FeNiO2 in C2/m | GGA-PBE (remark: doubtful: it includes the strain energy of another functional's geometry) | ΔE_f -0.8 eV atom⁻¹
zirconium germanate in Pmn21 | GGA-PBE | ΔE_f -2.5 eV atom⁻¹
CoNi3Si4 in R3 | GGA-PBE | ΔE_f -0.5 eV atom⁻¹
Bi3SbSeTe5 in Cm | PET-OMat-S (machine-learned potential) | ΔE_f -0.2 eV atom⁻¹